First-principles data

Crystal; Symmetry; System; Functional; Remark; Result
4H-SiC; -; C monovacancy neighboring a Mg-on-Si substitution, 4H polytype, charge -2, Cs symmetry, local vibrational mode: the 2nd highest of 3, mostly of atoms other than the defect's Mg, in a phonon gap; DFT (r2SCAN); its lab check passed, but had no case like this; isotope shift of the harmonic wavenumber (²⁶Mg in place of ²⁴Mg at the defect's Mg) -1.3 cm-1
diamond-cubic Ge; Fd-3m; Sb on Ge's site next to Si on Ge's site, at the measured lattice, charge +1, C3v symmetry, local vibrational mode: the highest of 2, 2-fold degenerate; DFT (r2SCAN); -; isotope shift of the harmonic wavenumber (³⁰Si in place of ²⁸Si at the defect's Si) -10.4 cm-1
monoclinic ZrO2; P2_1/c; interstitial F atom neighboring a Si-on-Zr substitution, charge -1, C1 symmetry, local vibrational mode: the 4th highest of 4; DFT (r2SCAN); its lab check passed, but had no case like this; "isotope shift of the harmonic wavenumber (³⁰Si in place of ²⁸Si at the defect's Si) -4.4 cm-1; isotope shift of the harmonic wavenumber (¹⁸O in place of ¹⁶O at an O 1.62 Å from the defect's Si) -32.1 cm-1"